According to PBEsol, orthorhombic HgBi2Se2Cl4 (space group Pnnm) has a theoretical min. direct gap of 2.34 eV.

According to r²SCAN+rVV10, La5As2O10(N3) (space group C2/m) has an ε(0) of 14.2.